DFT results

Formula	Space group	Method	Remark	Result
K₂Sc₂As₂O	I4/mmm	DFT-LDA	-	electronic density of states near the Fermi level (within about 0.2 eV) 0.169 states/eV per atom
ZrNb5Ir2	P-4m2	r2SCAN meta-GGA	-	electronic density of states near the Fermi level (within about 0.2 eV) 0.544 states/eV per atom
NiAgIn₂	P2₁/m	HSE06 hybrid DFT	-	calculated band gap Eg 0.0 eV
Sr₃HfFe₂O₉	P4/mmm	SevenNet-l3i5 (machine-learned potential)	-	atomic volume 13 A^3/atom
LiLa₂NbO₆	R3	DFT (PBEsol)	-	formation energy from the elements -3.2 eV/atom
Ba₂AgIn₇	P4̄m2	r2SCAN meta-GGA	-	lattice parameter along the a axis 4.935 Å; cell length c 12.04 Å; D_calc 6.719 g/cm³; nearest-neighbor distance averaged over all atoms 3.066 Å
Na₆CrS₄	P6₃mc	HSE06 hybrid DFT	-	maximum spin magnetic moment on a single atom 3.536 Bohr magnetons
CrPt₄	I4/m	r2SCAN meta-GGA	not the ground state; doubtful: it includes the strain energy of another functional's geometry	formation energy from the elements -0.2 eV/atom
K2ZrPoO6	Fm-3m	DFT (PBEsol)	doubtful	one-third of the trace of the high-frequency dielectric tensor 5.373; orientationally averaged refractive index in the long-wavelength limit 2.318
ZrNiSi₂	Cmcm	HSE06 hybrid DFT	-	electronic density of states near the Fermi level (within about 0.2 eV) 0.165 states/eV per atom
MnNi₂In₃	P4/mmm	r2SCAN meta-GGA	-	bulk elastic modulus 104 GPa
TaAg	Pm3̄m	OFR2	-	calculated band gap Eg 0.0 eV
ordered Nb₃In₀.₂₅Al₀.₇₅	Pmmm	DFT (PBEsol)	-	atomic volume 17 A^3/atom
Hf₃RhCo₂Al₃	P6̄2m	MACE-MPA-0 (machine-learned potential)	-	C44 93.21 GPa; Poisson's ratio (Voigt–Reuss–Hill average) 0.349; isotropic aggregate VP 4.866 km s⁻¹; vt (polycrystal) 2.344 km s⁻¹; Debye temperature derived from elastic moduli 311.1 K
L12 PuPt₃	-	AM05	-	average Fermi velocity 0.938 10⁵ m/s
Zr₁₂Al₅InN₆	P6̄2m	r2SCAN meta-GGA	-	electronic density of states near the Fermi level (within about 0.4 eV) 0.371 states/eV per atom